{"formula": "Al17Ga13In6N36 containing mercury as an impurity", "xc": "HSE06 with charge correction, and PBE+U band edges corrected to HSE06", "luminescence energy [eV]": 2.11}
{"formula": "Al16Ga14In6N36 containing mercury as an impurity", "xc": "HSE06 with charge correction, and PBE+U band edges corrected to HSE06", "luminescence energy [eV]": 2.03}
{"formula": "Hg–S complex in Ga32In4N36", "xc": "HSE06 with charge correction, and PBE+U band edges corrected to HSE06", "luminescence energy [eV]": 2.02}